Computed values

| compound | method | estimated Stokes shift of Eu²⁺ [eV] | estimated width of Eu²⁺'s emission band at 300 K [meV] |
|---|---|---|---|
| calcio-olivine (dicalcium silicate) | an estimate of Eu²⁺'s light (r2SCAN+U ΔSCF and a learned potential's force constants) | 0.52 | 305 |